First-principles data

Compound, Space group, System, Theory, Remark, Result
ordered Hf₀.₅Zr₀.₅O₂, Pc, "lanthanum atom occupying a zirconium lattice site (La_Zr), polar orthorhombic phase, Hf and Zr in alternate (001) planes, charge 0, spin 1/2, about C1 symmetry, nucleus: O with 1 Zr at 2.12 Å, 2 Hf at 2.13 to 2.24 Å and 1 La at 2.44 Å, 4.67 Å from the atom with the most spin", HSE06, "a lower, rearranged state exists", spin-up minus spin-down p occupation in the atom's PAW sphere 0.014 electrons
surface reaction O₂* → 2 O* over the Si-terminated (111) plane of CoSi₂, -, -, harmonic transition-state theory on RPBE//rev-vdW-DF2, "it probably has a faster way to split; no saddle, as the path falls straight to the products; a reactant or product has no intact minimum", "log10 of the site-normalized backward rate constant in s⁻¹ at unit coverages, 300 °C -13.2"
B1 TaC, -, boron atom occupying a carbon lattice site (B_C), r2SCAN, not checked against measurements, "elastic dipole P, with Pij = P δij (positive for expansion of the host) 3.7 eV"
single Mn atom adsorbed on graphene, -, unreacted with the surface, rev-vdW-DF2, the same calculation in r2SCAN+rVV10 missed its lab check, E_bind vs. free atom (> 0 if bound) 0.20 eV
gas-phase dissociative electron attachment e⁻ + SiMe3(StBu) → SiMe3⁻ + StBu, -, -, PBE0-D3(BJ)//ωB97X-D3(BJ), not checked against measurements, 0 K thermochemical threshold energy 3.01 eV
a-HfO₂ with a surface OH coverage of 6.7 per nm², -, "reaction O-H* + Hf(NMe2)4 → O-Hf(NMe2)3* + HNMe2 (Hf(NMe2)4 = tetrakis(dimethylamido)hafnium) at a full inhibitor layer of pyrrole (bound by pyrrole + OH* → C4H4N* + H2O; 3.3 per nm²), less one molecule per cell,, 1.19 nm² cell, gas at 10 Pa", transition-state theory on r2SCAN+rVV10, "not checked against measurements; from a constrained structure, not a true saddle; one patch of a glass that a learned potential made; the top may be a constrained point on the way into the layer; with estimated vibrations", "log10 of the net rate per site in s⁻¹ at 150 °C, for this reaction in the absence of competing ones 2.7; log10 of the net rate per site in s⁻¹ at 250 °C, for this reaction in the absence of competing ones 0.7; log10 of the net rate per site in s⁻¹ at 350 °C, for this reaction in the absence of competing ones -0.6"
BO* dissociation to B* and O* on Ru/Si-terminated RuSi(110) (CsCl structure), -, -, harmonic transition-state theory on rev-vdW-DF2, this method missed its lab check on barriers; the surface itself rearranges, "log₁₀ of the forward rate constant kf (s⁻¹) at 200 °C -12.3; log₁₀ of the forward rate constant kf (s⁻¹) at 300 °C -8.1; log₁₀ of the forward rate constant kf (s⁻¹) at 400 °C -5.2; log10 of the site-normalized backward rate constant in s⁻¹ at unit coverages, 300 °C 4.3"
the gas-phase ion-pair formation e⁻ + SiHClI2 → SiClI2⁺ + H⁻ + e⁻, -, -, PBE0-D3(BJ)//ωB97X-D3(BJ), not checked against measurements, 0 K thermochemical threshold energy 10.32 eV
Ir, Fm3̄m, tungsten at a substitutional site (W_Ir), r2SCAN, -, partial charge on tungsten from Bader analysis 1.37 e; local magnetic moment on W 0.0 μ_B; trace of the relaxation volume tensor 1.3 Å^3; nearest W–Ir separation 2.70 Å
amorphous Ga₂O₃ (a-Ga₂O₃), -, "Ga atom (bonded to 5 O; 2.31 Å from the defect) at interstitial H (charge +1; as a hydroxyl; nearest metals Ga at 2.3 Å, Ga at 2.4 Å, Ga at 2.4 Å, Ga at 2.8 Å and Ga at 3.0 Å)", r2SCAN, "not checked against measurements; a learned potential made the glass; without the cell's charged background, about 0.2 eV higher per unit of positive charge; with the core hole its sign may differ", "initial-state Ga 1s core-level binding energy shift relative to the Ga average in the defect-free film 0.10 eV; ΔEB(Ga 1s, initial state) with respect to the same site in the defect-free cell 0.45 eV"
"aqueous conversion of [Ga(C6H5O7)(OH)(H2O)2]⁻ (octahedral, singlet, ligand bound by 1 alcohol O and 2 carboxyl O, protonated at carboxyl O) to [Ga(C6H5O7)(OH)(H2O)]⁻ (trigonal bipyramidal, singlet, ligand bound by 1 alcohol O and 2 carboxyl O, protonated at carboxyl O)", -, "balanced by liquid water; ligand, in any protonation state: citrate", ωB97M-V/SMD//B3LYP-D4 with no outer waters, not checked against measurements, standard ΔG at 25 °C 1.1 kJ/mol
"reactant-side complex (gas-phase ligand exchange, Ta(CH₃)₃Cl₂ + AlH₃ → TaH(CH₃)₃Cl + AlH₂Cl)", -, singlet, r2SCAN-D4//ωB97X-D3(BJ), not checked against measurements, enthalpy relative to the separated reactants at 298 K -71.3 kJ/mol